According to vdW-DF-C09, Co6N (space group P-31m) (spins ferromagnetic) has a net magnetic moment of 1.1 μB/atom.

According to HSE06 hybrid DFT, Mg$_{2}$SnSiN$_{4}$ (space group I-42m) (uniaxially strained by -0.5% along [001]) has a theoretical band gap of 2.8 eV.

At the GGA-PBEsol level, Cr2ZrTi2CO4 (space group Imm2) (on the lattice of Cr2ZrTi2CN4) shows a net magnetic moment of 0.4 μB/atom.

At the r2SCAN meta-GGA level, Fe$_{2}$CuAlC (space group P4/mmm) (remark: doubtful) shows a lowest optical phonon at the zone centre (negative if imaginary) of 113.5 cm⁻¹.